1. Ag2CuFeO4 (space group P2/m): r2SCAN+U compression modulus 149 GPa
2. Ti5Fe4Ru (space group P4/mmm): DFT-r2SCAN compression modulus 210 GPa
3. Sr3(AsO4)2 (space group R-3m, no. 166): DFT-r2SCAN compression modulus 92 GPa
4. Ti4C3Sb (space group P6_3/mmc, no. 194): DFT-r2SCAN compression modulus 187 GPa
5. Al2AsSe4 (space group P4/nnc, no. 126): r2SCAN+rVV10 compression modulus 30 GPa
6. Bi2P4O13 (space group C2/c, no. 15): DFT-r2SCAN compression modulus 51 GPa
7. MgCoGe2O6 (space group P-1, no. 2): r2SCAN+U compression modulus 133 GPa
8. Y5Pt4 (space group Pnma, no. 62): DFT-r2SCAN compression modulus 94 GPa